MS0 run on CaCo2Pb2 (I4/mmm, #139) finished: calculated energy gap = 0.0 eV
PBEsol+DMFT run on W6PtNi (P4/mmm, #123) finished: calculated energy gap = 0.0 eV
SG4 run on Au4AgGa (Cmmm, #65) finished: volume = 17 Å³/atom
SevenNet-0+D3(BJ) (machine-learned potential) run on brownmillerite Ba2In2O5, +2% uniaxial strain along [010] finished: total energy per atom referenced to zero strain = 1.884 meV atom⁻¹, σ (uniaxial, tension positive) = 1.761 GPa
DFT-PBEsol run on Rh2NiAg3 (C2/m, #12) finished: net magnetization = 0.1 Bohr magnetons per atom
RPA@r2SCAN run on RuPt2Ni2Si5 (P4mm, #99) (remark: doubtful: it includes the strain energy of another functional's geometry) finished: formation energy from the elements = -0.2 eV/atom
r2SCANh run on Hf2SnS2Se4 (P3m1), at 2 GPa finished: calculated lowest direct band-gap energy E_dir = 2.140 eV
DFT-r2SCAN run on MgSnPAs (I212121) finished: calculated energy gap = 1.4 eV
r2SCAN+SOC run on ordered Mg4Ag3Al0.5Ga0.5 (I4/mmm, #139) finished: near-Fermi-level density of states (DOS, window half-width ≈ 0.4 eV) = 0.282 states/eV per atom
r2SCANh run on GeH2Br2 (C2/c, #15) finished: calculated energy gap = 5.2 eV
r2SCAN+D3(BJ) run on CH4N2S (P4/nmm, #129) finished: bulk modulus B0 = 23 GPa
PET-OMat-S (machine-learned potential) run on Ni2AuCuN (P4/mmm, #123) finished: volume = 11 Å³/atom